a-InGaZnO₄ (cooling rate 3 K/ps), O atom (neighbours Ga at 1.87 Å (which has 5 O), Ga at 1.89 Å (4 O), Zn at 2.00 Å (4 O), In at 2.24 Å (6 O)), defect-free, quenched sample 8, 1 eV broadening, energy scale calibrated to ZnO's measured peak
functional: LAK with a full core hole on r2SCAN geometries
remark: such values missed their lab check; a learned potential made the glass
X-ray absorption onset E_onset at the O K edge (0.25 Mb criterion): 532.98 eV
absorption-weighted mean photon energy ⟨E⟩ at the O K edge from 528 to 548 eV: 538.96 eV
oxygen K-edge absorption peak energy (1st of 2 peaks): 535.3 eV
O K-edge absorption peak energy (2nd of 2 peaks): 544.3 eV

amorphous In-Ga-Zn oxide (In:Ga:Zn = 3:2:1), O atom (neighbours Ga at 1.89 Å (which has 4 O), Zn at 2.05 Å (5 O), Ga at 2.08 Å (5 O), In at 2.14 Å (5 O)), defect-free, quenched sample 5, 1 eV broadening, energy scale calibrated to ZnO's measured peak
functional: LAK with a full core hole on r2SCAN geometries
remark: such values missed their lab check; a learned potential made the glass
X-ray absorption onset E_onset at the O K edge (0.25 Mb criterion): 532.67 eV
absorption-weighted mean photon energy ⟨E⟩ at the O K edge from 528 to 548 eV: 538.48 eV
oxygen K-edge absorption peak energy (1st of 2 peaks): 534.7 eV
O K-edge absorption peak energy (2nd of 2 peaks): 537.7 eV